Computed values

| formula | symmetry | system | theory | remark | result |
|---|---|---|---|---|---|
| gas-phase dissociative ionization e⁻ + InMe(hfac) → In(hfac) + CH3⁺ + 2 e⁻ | - | hfac: hexafluoroacetylacetonato | ωB97M-V//ωB97X-D3(BJ) | not checked against measurements | minimum energy thermochemically required for the reaction at 0 K 10.42 eV |
| the reaction RuCp2* → Ru(cyclo[CCHCHCHCH])(Cp)* + H* on Ru(0001) precovered with 1.9 (Cp) per nm² | - | 1.59 nm² cell | harmonic transition-state theory on r2SCAN+rVV10//rev-vdW-DF2 | the same calculation in rev-vdW-DF2 missed its lab check on clean surfaces' barriers; may be too fast, as any rise to the separated fragments isn't counted | decadic logarithm of the forward rate coefficient in s⁻¹ at 200 °C 13.0; decadic logarithm of the forward rate coefficient in s⁻¹ at 300 °C 13.1; decadic logarithm of the forward rate coefficient in s⁻¹ at 400 °C 13.1 |
| PtCl2(CO)2 adsorbed on Si-terminated PtSi(011) (axes b < a < c) | - | - | RPBE//rev-vdW-DF2 | the same calculation in rev-vdW-DF2 missed its lab check; a pose with a barely broken bond is lower; some starts fell apart, so it may be short-lived | energy of adsorption (negative = exothermic) -0.18 eV; E$_{f}$ [Pt(s)/CH$_{4}$(g)/H$_{2}$O(g)/HCl(g)/H$_{2}$(g) references] 4.01 eV |
| gas-phase reaction VCl3(OtBu) → VCl3 + OtBu | - | - | ωB97M(2)//PBE0-D3(BJ) | not checked against measurements | BDE_298 361.5 kJ/mol |
| short-circuited Ru(0001)/ZrO$_{2}$(111)/Ru(0001) capacitor with a polar Pca2_1 film | - | 6 cation planes thick, hcp Ru strained to fit the film, abrupt single-domain model, polarization counted from cubic fluorite, planes counted from the interface that the polarization points away from | r2SCAN+rVV10 | not checked against measurements | mean QTAIM charge of the cations in cation plane 1 2.58 e; mean QTAIM charge of the cations in cation plane 2 2.68 e; mean QTAIM charge of the cations in cation plane 3 2.68 e; mean QTAIM charge of the cations in cation plane 4 2.68 e; mean QTAIM charge of the cations in cation plane 5 2.68 e; mean QTAIM charge of the cations in cation plane 6 2.52 e |
| oxygen vacancy in Pt(111)/a-Al$_{2}$O$_{3}$/Pt(111) stack | - | 5.6 angstrom from the electrode's outer atomic plane at interface no. 1, inside non-crystalline Al$_{2}$O$_{3}$, bonding partners 4 Al, 9.9×10¹³ per square centimetre | r²SCAN | one site in one model; the defect moves or rebonds away from this site; only metastable here; includes a wider rearrangement of the stack; a lone defect's would differ; not checked against measurements | formation energy at the Fermi energy of the electrode, using the O$_{2}$ molecule as the chemical potential reference 2.34 eV; O scavenging energy, site to electrode interstitial (negative if favorable) 3.22 eV; ΔE(O: this site → nearer interface), negative if favorable 1.35 eV |
| TiF4 adsorbed on TiN(111), with a full layer of NH in the places of the next N | - | coverage 1.08 per nm², intact | vdW-DF2 | not checked against measurements; an idealized termination | adsorption energy, defined as E(adsorbate/surface) − E(surface) − E(free adsorbate) -0.31 eV |
| amorphous multicomponent oxide with In, Ga and Zn cations in a mole ratio of 5:1:3 | - | Zn atom (bonded to 4 O at 1.91 to 2.21 Å), defect-free, melt-quenched sample 1 | HSE06 on r2SCAN geometries | such values missed their lab check; a learned potential made the glass | ⁶⁷Zn NMR quadrupolar coupling parameter C_Q -27.9 MHz |
| copper (Cu) | No. 225 | unsupported 0.72-nm-thick nanosheet with (100) faces, made, 4 layers of atoms, upper face decorated with ordered nitrogen adatoms (7.8 nm⁻²), J ∥ [001], T = 300 K | RPBE on rescaled r2SCAN geometries | not checked against measurements | G$_{ball}$/W (ΔE$_{F}$ = -0.2 eV) 5.58 G₀/nm; G$_{ball}$/W (ΔE$_{F}$ = -0.1 eV) 5.25 G₀/nm; G$_{ball}$/W (ΔE$_{F}$ = +0.1 eV) 5.21 G₀/nm; G$_{ball}$/W (ΔE$_{F}$ = +0.2 eV) 5.22 G₀/nm |
| charge-compensated Y-doped tetragonal HfO$_{2}$ (P42/nmc) with Y on 12.5% of cation sites and vacancies on 3.12% of O sites | - | epitaxial constraint: polar phase (001), biaxial strain 0%, orientation of lowest energy for this phase, 1 SQS, Hf$_{28}$Y$_{4}$O$_{62}$ | PBEsol | not checked against measurements; the tetragonal cell is distorted, and is tetragonal only on average | minimum pseudocubic lattice parameter 5.055 Å; intermediate pseudocubic lattice constant 5.098 Å; length of the longest pseudocubic cell edge 5.239 Å |
| Si(100)-(2×1) with OH-Si-Si-H dimers, all oriented the same way along the row | - | reaction O-H* + MoO2Cl2 → O-MoO2Cl* + HCl (first ligand exchange), cell cross-section 1.18 nm² parallel to the surface | transition-state theory on HSE06-D3(BJ)//r2SCAN+rVV10 with a ωB97M-V cluster correction | r2SCAN+rVV10 missed its lab check on barriers | log10(k/s⁻¹) from the adsorbed state at 400 °C 8.2 |
| alpha-quartz silica | - | complex of a Mg-for-Si substitution and a Sn-for-Si substitution, spin-polarized, total moment 1 μB at charge state +1 and 0 μB at charge state 0 | HSE06 | it has rearranged away from the named sites; the same atoms are lower as another defect; such energies were too low in their lab check | vertical luminescence energy for conduction-band electron capture, initial defect charge +1 4.29 eV; vertical photoionisation energy for hole release from charge state +1 3.54 eV |
| H-covered InP(001), 2×2 reconstructed | - | reaction Ga(C2H5)3(g) + H* → Ga(C2H5)2* + C2H6(g) (exchange with a surface group; the molecule's C atom bonds to the surface group's H atom, and the rest of the molecule stays on the surface) at a surface P atom, one H adsorbed on each dimer, 1.39 nm² slab cell | transition-state theory on rev-vdW-DF2//r2SCAN+rVV10 | not checked against measurements | log10(k/s⁻¹) from the adsorbed state at 400 °C 6.5; log10(k/s⁻¹) from the adsorbed state at 550 °C 7.6; log10(k/s⁻¹) from the adsorbed state at 700 °C 8.4 |
| a free-standing (110) film of 5 cation layers cut from polar orthorhombic (Pmn21) HfO2 | - | indexed on a 3.4 × 5.1 × 3.8 Å cell, at +3% biaxial strain, bare | r2SCAN+rVV10 | the same calculation in HSE06 missed its lab check; the k-mesh can miss a band edge | mean bulk-based ionization potential (IP) of the top and bottom surfaces 7.25 eV |
| amorphous multicomponent oxide with In, Ga and Zn cations in a mole ratio of 3:2:1 | - | O atom (bonded to 2 Ga and 1 Zn; 2.69 Å from the defect) at an O vacancy holding one H (charge -1; as H on metal; the missing O was bonded to 2 In, 1 Ga and 1 Zn; nearest metals Ga at 2.1 Å, In at 2.1 Å, Zn at 2.4 Å, In at 2.5 Å and In at 3.6 Å) | r²SCAN | such values missed their lab check; a learned potential made the glass; metals trap two of the electrons, and in HSE06 such forms are almost never as stable as charge +1; includes a lasting rearrangement of the glass | NQCC C_Q for ¹⁷O 3.22 MHz; EFG tensor asymmetry 0.42 |
| gas-phase dissociative ionization e⁻ + HfCl3(StBu) → HfCl3⁺ + StBu + 2 e⁻ | - | - | ωB97M-V//ωB97X-D3(BJ) | not checked against measurements | minimum energy thermochemically required for the reaction at 0 K 11.73 eV |
| niobium nitride (NbN) | No. 187 | vacancy-mediated migration of Co, occupying the N lattice site, associated with a missing N atom | r²SCAN | - | Bader atomic charge of cobalt in the transition-state configuration -0.97 e; magnetic moment of Co at the transition state 0.0 μ_B; relaxation volume at the saddle point 10.6 Å³; d$_{min}$(Co-Nb) at the TS 2.25 Å |
| amorphous Ga2O3 | - | O atom (bonded to 4 Ga at 1.85 to 2.12 Å), defect-free, quenched sample 2 | HSE06 on r2SCAN geometries | such values missed their lab check; a learned potential made the glass | NQCC C_Q for ¹⁷O -2.24 MHz |
| bare W(110) | - | tetrakis(dimethylamido)hafnium adsorbed on a full inhibitor layer of 1-hexyne (bound by BuCCH → C6H9* + ½ H2; 5.4 per nm²), less one molecule per cell,, 1.48 nm² cell, gas at 10 Pa | transition-state theory on optB88-vdW//r2SCAN+rVV10 | not checked against measurements; with estimated vibrations | log10(equilibrium coverage) of the molecularly adsorbed species at 250 °C, as a fraction of sites and with reactions neglected -8.8 |
| the gas-phase reaction Al(OtBu)3 + NH3 → Al(NH2)(OtBu)2 + tBuOH | - | - | transition-state theory on r2SCAN-D4//PBE0-D3(BJ) | not checked against measurements; the saddle lies below the separated products; the reactants first form a complex; the barrier from the reactants' complex may be much higher | log10 of the effective first-order rate constant in s⁻¹ for 100 Pa of coreactant at 200 °C 3.8; log10 of the effective first-order rate constant in s⁻¹ for 100 Pa of coreactant at 300 °C 4.9; log10 of the effective first-order rate constant in s⁻¹ for 100 Pa of coreactant at 400 °C 5.6 |
| NH$_{2}$/NH-terminated β-Si$_{3}$N$_{4}$(0001) with 6.0 NH$_{2}$ nm⁻² and 6.0 NH nm⁻² | - | C atom (in C4H10AlO; bonded to H, O and 2 C) of the adsorbed product of the step N-H* + AlMe2(OiPr) → N-AlMe(OiPr)* + CH4, coverage = 0.67/nm2 | HSE06 ΔSCF on r2SCAN+rVV10 geometries | its lab check passed, but had no case like this; the product may have lower forms | C 1s XPS binding energy referred to the vacuum level of the surface before adsorption and calibrated to a single measured peak 290.25 eV |
| first transition state in the aqueous cleavage of the Si-O bond of Si(C2H5)(OH)2-OSiH3 (a cluster model of a low-k film or a silane's monolayer) by HF | - | 3 further explicit waters, etchant at 1 mol/L, associative path; at this point: Si-F forms and H transfer | B3LYP-D4/C-PCM | - | length of the Si–O bond to the leaving group 1.704 Å; magnitude of the imaginary wavenumber 152 cm-1; length of the partially formed Si-F bond 2.129 Å; ∠(forming bond, bond to LG) 173 deg |
| surface reaction Mo(CH$_{2}$CHCHCH$_{2}$)$_{2}$_ads → Mo(CH$_{2}$CHCHCH$_{2}$)(CH$_{2}$CHCCH$_{2}$)_ads + H_ads on single-crystal Mo(110) | - | - | optB88-vdW//rev-vdW-DF2 | this method puts whole depositions too far uphill | surface reaction energy ΔE, each adsorbate in its own cell -0.28 eV |
| alpha-Al2O3 | R-3c | C on Al's site next to interstitial O, charge 0, spin 1/2, about C1 symmetry, nucleus: C with 3 O at 1.20 to 1.35 Å, part of the defect, 2.43 Å from the atom with the most spin | HSE06 | this charge is never the stable one | isotropic ¹³C hyperfine coupling constant -4.40 MHz; ¹³C anisotropic hyperfine parameter b (A∥ = a + 2b) 6.36 MHz; spin-up minus spin-down electron count in the atom's Voronoi cell 0.050 electrons; N$_{s}$↑ − N$_{s}$↓ in the atom's PAW sphere 0.001 electrons; integrated p spin density inside the atomic PAW sphere 0.033 electrons |